According to r2SCAN, O5Sb2 (P2_1/c, No. 14) (+1.6% biaxial strain in the (100) plane) has a lattice parameter a of 9.695 Å, a lattice parameter b of 4.925 Å, a lattice parameter c of 7.323 Å, a mass per unit volume of 6.576 g/cc, an average nearest-neighbor distance ⟨d_NN⟩ of 1.952 Å and a minimum distance from O to its nearest neighbors of 1.888 Å. Measurements on unstrained O5Sb2 (C2/c) find a density of 6.7 g/cm³.

According to r2SCAN, tungsten niobium vanadium oxide (WNb2VO8) (Pmmm, No. 47) (remark: doubtful: it includes the strain energy of another functional's geometry) has an E_form of -2.49 eV atom⁻¹.

At the PBE level, magnesium copper titanium oxide (MgCu2TiO4) (C2/m, No. 12) (+2% biaxial strain in the (100) plane) shows a cell volume per atom of 12.1 Å³/atom.

At the PBEsol level, yttrium scandium aluminum oxide (Y2ScAlO6) (P-6m2, No. 187) shows an E_form of -3.50 eV atom⁻¹.

According to PBEsol, Sr2HfSnO6 (P4/m) has an E_form of -2.93 eV atom⁻¹.

According to LDA+U, cadmium manganese telluride (Cd4MnTe5) (Imm2, No. 44) has a magnetic moment per atom of 0.50 Bohr magnetons per atom.

At the PBE level, NaH (Fm-3m) shows a calculated band gap of 3.77 eV.

According to SevenNet-l3i5+D3(BJ) (machine-learned potential), In2SeS (P-6m2) (+1.6% biaxial strain in the (0001) plane, other dimensions held) has an energy relative to the unstrained structure of 4.471 meV/atom and a direction-averaged in-plane stress σ_ip (positive for tension) of 1.539 GPa.

At the LDA level, Cd4S3Se3Zn2 (P3m1, No. 156) shows an E_form of -0.63 eV atom⁻¹.

At the PBE+D3(BJ) level, bismuth phosphide (BiP) (P6_3mc, No. 186) (remark: doubtful: so small a gap may close between the k-points) shows a calculated band gap of 0.09 eV.

At the PBEsol level, CaMgGe2Si2 (R3m) (-4.5% uniaxial strain along [1-100]) shows a cell volume per atom of 20.6 Å³/atom.

At the revPBE+D3(BJ) level, ordered In0.5Al0.5P (P-4m2, No. 115) shows a cell volume per atom of 22.3 Å³/atom.

At the PBE level, w-BN (P63mc) shows a G_H of 382.8 GPa, an E_VRH of 855.3 GPa, an elastic constant C11 of 926.6 GPa, an elastic constant C12 of 130.3 GPa and an elastic constant C13 of 57.41 GPa. When BN (cubic, F-43m) is measured, the shear modulus is 405 GPa (polycrystal, 298 K, binderless sintered, grain size 2-12 um). When BN (hexagonal, P63/mmc) is measured, the Young's modulus is 85.22 GPa (ceramic, 297 K, hot-pressed, 97% BN, parallel to molding pressure).

According to PBE, Fe7Al2Ga2 (P-6m2) has a magnetic moment per atom of 1.31 Bohr magnetons per atom.

At the revPBE level, ordered PtGe0.5Si0.5 (Pmn2_1, No. 31) shows a density of electronic states g(E) within roughly 0.2 eV on either side of the Fermi level of 0.246 states/eV per atom.

At the PBE+U level, lanthanum manganese vanadium oxide (La2MnVO6) (P4/mmm, No. 123) shows a magnetic moment per atom of 0.60 Bohr magnetons per atom.